A V_Ni× center (next to 4 Si) in PtNi3Si5 (P3m1, #156) (relative to the pure elements, supercell of 36 atoms) was studied in MACE-MPA-0 (machine-learned potential), where its formation energy equals 0.38 eV.

A Li_i× center in Li4NpO5 (I4/m, #87) (relative to the pure elements, supercell of 30 atoms) was studied in MACE-MPA-0 (machine-learned potential), where its formation energy equals -0.75 eV.

Within r²SCAN, a Nb_W× center in Nb2WSi3C6 (P3m1, #156) (relative to the pure elements, supercell of 48 atoms) is found to have a formation energy of -1.20 eV.

A V_Ni× center in Hf2NiSi2 (P4/mbm, #127) (relative to the pure elements, supercell of 30 atoms) was studied in r²SCAN, where its formation energy equals 2.85 eV.

Within r2SCAN+D3(BJ)-ATM, a V_O× center in Al2CO (P-4m2, #115) (relative to the pure elements, supercell of 32 atoms) is found to have a formation energy of 6.68 eV.

Within PET-MAD-S 1.6 (machine-learned potential), a V_Au× center (8-fold site) in Au8Ga2Sb (P-1, #2) (relative to the pure elements, supercell of 33 atoms) is found to have a formation energy of -0.17 eV.

Within SevenNet-l3i5 (machine-learned potential), a V_Cu× center in AuAgCu2 (Pmmm, #47) (relative to the pure elements, supercell of 32 atoms) is found to have a formation energy of 0.51 eV.

Within DFT-LDA, a neutral Ni-on-Ti antisite in Ti2NiZn5 (I4/mmm) (32-atom cell, from the pure elements) (remark: doubtful: it includes the strain energy of another functional's geometry) is found to have a formation energy of 0.83 eV.

An Al_P× center (site 2 of 3) in ordered In0.5Al0.5BP2 (Pmm2, #25) (relative to the pure elements, supercell of 32 atoms) was studied in optB88-vdW (remark: doubtful: it includes the strain energy of another functional's geometry), where its formation energy equals 1.12 eV.

A Ge_Se× center in LaYGeSe (R3m, #160) (relative to the pure elements, supercell of 28 atoms) was studied in optB88-vdW, where its formation energy equals 2.93 eV.

A neutral Sb interstitial in BaMoSbO6 (P312) (27-atom cell, from the pure elements) was studied in r²SCAN (remark: doubtful: the cell, or its vacuum, may be too small for this result), where its formation energy equals 4.86 eV.

A neutral Fe-on-Si antisite in Zr6FeSi2 (P31m) (27-atom cell, from the pure elements) was studied in r²SCAN, where its formation energy equals 2.88 eV.

Within rVV10, a neutral Pt vacancy (next to 6 Se) in Pt3Se4 (R-3m) (28-atom cell, Se-rich) is found to have a formation energy of 2.31 eV.

A P_As× center (site 3 of 3) in ordered InP0.25As0.75 (Pm, #6) (relative to the pure elements, supercell of 32 atoms) was studied in r²SCAN, where its formation energy equals 0.04 eV.

Within PET-MAD-S 1.6 (machine-learned potential), a V_Ga× center (4-fold site) in La2Ir4CuGa3 (P-4m2, #115) (relative to the pure elements, supercell of 30 atoms) is found to have a formation energy of 2.62 eV.

Within r2SCAN-L, an Au_i× center in PtAu2 (I4/mmm, #139) (27-atom host supercell, Pt-rich regime) (remark: doubtful: it includes the strain energy of another functional's geometry) is found to have a formation energy of 6.70 eV.

Within MACE-MPA-0 (machine-learned potential), a neutral Cr-on-Hf antisite in HfTiCr4 (F-43m) (24-atom cell, from the pure elements) is found to have a formation energy of 1.18 eV.

A V_N× center in Zr4GaSnN2 (P-6m2, #187) (relative to the pure elements, supercell of 32 atoms) was studied in HSE (remark: doubtful: it includes the strain energy of another functional's geometry), where its formation energy equals 4.26 eV.

Within r2SCAN+SOC, a V_Ge× center (site 2 of 7) in Sn2Ge7C3 (Cm, #8) (relative to the pure elements, supercell of 48 atoms) (remark: doubtful: it includes the strain energy of another functional's geometry) is found to have a formation energy of 2.16 eV.

A V_As× center (next to 1 As, 1 Au and 2 Pt) in Pt3AuAs8 (R-3, #148) (relative to the pure elements, supercell of 24 atoms) was studied in SCAN (remark: doubtful: it includes the strain energy of another functional's geometry), where its formation energy equals 2.12 eV.

A V_Cu× center (next to 8 Cu and 4 Pd) in RhPdCu6 (P4/mmm, #123) (relative to the pure elements, supercell of 32 atoms) was studied in GGA-PBEsol, where its formation energy equals 1.32 eV.

A V_Cd× center (site 1 of 3) in ordered CdSe0.6Te0.4 (I-4m2, #119) (relative to the pure elements, supercell of 30 atoms) was studied in HSE (remark: doubtful: it includes the strain energy of another functional's geometry), where its formation energy equals 2.72 eV.

Within GAM, a V_Mg× center in BaMgSiS4 (P21/m, #11) (relative to the pure elements, supercell of 28 atoms) is found to have a formation energy of 2.50 eV.

Within r²SCAN, an In_i× center in InAuNiSn (P3m1, #156) (relative to the pure elements, supercell of 36 atoms) is found to have a formation energy of 0.88 eV.

Within optB88-vdW, a V_Ti× center in ordered Hf0.2Ti0.8C (I4/m, #87) (relative to the pure elements, supercell of 40 atoms) (remark: doubtful: it includes the strain energy of another functional's geometry) is found to have a formation energy of 8.61 eV.

Within HSE, an Al_In× center (site 1 of 2) in ScIn2Al3N6 (Cm, #8) (relative to the pure elements, supercell of 36 atoms) (remark: doubtful: it includes the strain energy of another functional's geometry) is found to have a formation energy of -3.04 eV.

A C_i× center in HfZrCS (P-3m1, #164) (relative to the pure elements, supercell of 32 atoms) was studied in r²SCAN, where its formation energy equals 2.86 eV.

A V_Al× center (site 1 of 2) in MgAl2Se4 (I-4, #82) (relative to the pure elements, supercell of 35 atoms) was studied in GGA-PBEsol, where its formation energy equals 4.93 eV.

Within HSE06+D3(BJ), a Sb_Te× center (site 2 of 3) in SbGaTe3 (P-1, #2) (relative to the pure elements, supercell of 30 atoms) (remark: doubtful: it includes the strain energy of another functional's geometry) is found to have a formation energy of 1.04 eV.

Within rVV10, an Al_In× center in InAlS3 (C2/m, #12) (relative to the pure elements, supercell of 30 atoms) is found to have a formation energy of -1.16 eV.

A neutral W vacancy (site 2 of 3) in Ta2W5Mo (Pbam) (32-atom cell, from the pure elements) was studied in HSE (remark: doubtful: it includes the strain energy of another functional's geometry), where its formation energy equals 5.52 eV.

A V_Ca× center (next to 3 Ca, 12 Ni and 1 Y) in Ca3YNi8 (Cm, #8) (relative to the pure elements, supercell of 36 atoms) was studied in r2SCAN+rVV10, where its formation energy equals 0.89 eV.